First-principles data

Compound & Case & Method & Remark & Result \\
\hline
bare W(110) slab & SiH2I2 adsorbed on a full inhibitor layer of butanethiol (bound by BuSH → C4H9S* + ½ H2; 6.1 per nm²), supercell area 1.48 nm², p_gas = 10 Pa & transition-state theory on rev-vdW-DF2//r2SCAN+rVV10 & not checked against measurements; with estimated vibrations & lg θeq for molecular adsorption at 400 °C, with no reactions considered -11.9 \\
amorphous HfO2 with 6.7 OH per nm² & reaction O-H* + Hf(NMe2)4 → O-Hf(NMe2)3* + HNMe2 (Hf(NMe2)4 = tetrakis(dimethylamido)hafnium) at a full inhibitor layer of pyrrole (bound by pyrrole + OH* → C4H4N* + H2O; 3.3 per nm²), less one molecule per cell,, 1.19 nm² cell & ωB97M-V//r2SCAN+rVV10 & not checked against measurements; one patch of a glass that a learned potential made; the top may be a constrained point on the way into the layer & apparent barrier (transition state vs. separated reactants) -1.10 eV; ΔE‡ (from the adsorbed state) 0.27 eV; change in transition-state energy on inhibition, inhibited minus uninhibited, most favourable site on each surface 1.03 eV \\
bare Ru(0001) slab & bis(ethylcyclopentadienyl)ruthenium adsorbed on a full inhibitor layer of octylphosphonic acid (bound by OctPO3H2 → PC8H18O3* + ½ H2; 5.7 per nm²), less one molecule per cell,, simulation cell cross-section 1.57 nm² & rev-vdW-DF2//r2SCAN+rVV10 & not checked against measurements; the reference layer relaxed to a lower form & non-dissociative adsorption energy (negative if bound) -0.61 eV \\
bare TiN(100) & reaction [C6H6N]* + Ru(chd)(CO)3 → [C6H6N]Ru(chd)(CO)2* + CO (Ru(chd)(CO)3 = tricarbonyl(1,3-cyclohexadiene)ruthenium) at a full inhibitor layer of aniline (bound by aniline → C6H6N* + ½ H2; 4.5 per nm²), 1.78 nm² cell & r2SCAN+rVV10 & not checked against measurements; from a constrained structure, not a true saddle & apparent barrier (transition state vs. separated reactants) 4.30 eV; ΔE‡ (from the adsorbed state) 4.80 eV \\
bare Cu(111) slab & (1-ethyl-1,4-cyclohexadiene)(ethylbenzene)ruthenium adsorbed on a full inhibitor layer of pyridine (bound by pyridine → C5H4N* + ½ H2; 4.7 per nm²), simulation cell cross-section 1.48 nm² & optB88-vdW//r2SCAN+rVV10 & not checked against measurements & non-dissociative adsorption energy (negative if bound) -0.91 eV \\
amorphous SiO2 with 4.1 OH per nm² & reaction O-[C3H9Si]* + Y(MeCp)3 → O-Y(MeCp)2* + [C3H9Si]MeCp (Y(MeCp)3 = tris(methylcyclopentadienyl)yttrium) at a full inhibitor layer of (dimethylamino)trimethylsilane (bound by SiMe3(NMe2) + H* → SiC3H9* + C2H7N; 2.8 per nm²), 1.45 nm² cell, gas at 10 Pa & transition-state theory on rev-vdW-DF2//r2SCAN+rVV10 & not checked against measurements; a higher saddle may lie on the way; a spectator ligand has slipped on or left its metal; one patch of a glass that a learned potential made; the slab has a lower form; with estimated vibrations & log10 of the site-normalized net reaction rate in s⁻¹ at 150 °C, with competing channels neglected -39.4; log10 of the site-normalized net reaction rate in s⁻¹ at 250 °C, with competing channels neglected -32.4; log10 of the site-normalized net reaction rate in s⁻¹ at 350 °C, with competing channels neglected -27.6 \\